DFT results

reaction Mo(C6H6)2* → Mo(cyclo[CCHCHCHCHCH])(C6H6)* + H* on Mo(110) precovered with 1.7 C6H6 per nm², 1.75 nm² of surface per periodic cell by rev-vdW-DF2 (remark: this method missed its lab check on clean surfaces' barriers; any barrier to entering the layer is left out) → ETS relative to the gas-phase reactant -0.82 eV